First-principles data

Q: What does r2SCAN+U+rVV10 give for Rb2FeI4 [P21]?
A: The net magnetization is 0.00 μB per atom.